Calculated properties

HSE06 predicts that Sc4CoPd2Zn [R-3m] has a density of states within about 0.4 eV of the Fermi level of 0.459 states/eV per atom. HSE06 predicts that a Zn_i⁰ center in Y6ZnSe5 [C2/m] (supercell size: 36 atoms) has a density of states within about 0.4 eV of the Fermi level of 0.315 states/eV per atom. PBEsol predicts that IrPtPd4Ge8 [P-1] has a density of states within about 0.4 eV of the Fermi level of 0.319 states/eV per atom and an energy of mixing from PtPd2Ge4 and IrPd2Ge4 in the C2/m structure of 0.573 meV/atom. r2SCAN+SOC predicts that a Lu_Sc center in ScRuGa5 [P4/mmm] (1-in-4 replacement) has a density of states within about 0.4 eV of the Fermi level of 0.344 states/eV per atom. optB88-vdW predicts that ordered Hf2Sn0.5Ge0.5 [P4/mcc] has a density of states within about 0.4 eV of the Fermi level of 0.453 states/eV per atom. SOGGA gives HfWMo2Si8 [Cmmm] a density of states within about 0.4 eV of the Fermi level of 0.219 states/eV per atom. HSE06 gives a v_Nb⁰ center in NbW7 [R-3m] (supercell size: 32 atoms) a density of states within about 0.4 eV of the Fermi level of 0.381 states/eV per atom. HSE06 gives a v_Zr⁰ center (next to 12 Zr) in YZr11 [P6/mmm] (supercell size: 36 atoms) a density of states within about 0.4 eV of the Fermi level of 0.870 states/eV per atom. HSE06 gives Ga substituting for Sb in ScPd6Sb [P4/mmm] (1 in 4) a density of states within about 0.4 eV of the Fermi level of 0.260 states/eV per atom. PBEsol gives Zn3Ga5 [R-3m] (remark: doubtful) a density of states within about 0.4 eV of the Fermi level of 0.337 states/eV per atom. r2SCAN predicts that MgYPd5AsP [P4mm] has a density of states within about 0.4 eV of the Fermi level of 0.271 states/eV per atom, a shear modulus (Hill average) of 44.16 GPa, a Young's modulus (Hill average) of 119.6 GPa, an energy of mixing from MgYPd5P2 and MgYPd5As2 in the P4/mmm structure of 3.745 meV/atom, a Poisson's ratio (Hill average) of 0.355 and a longitudinal speed of sound in a polycrystal of 4.812 km/s. r2SCAN predicts that Ir4W4PO19 [Cm] has a density of states within about 0.4 eV of the Fermi level of 0.282 states/eV per atom.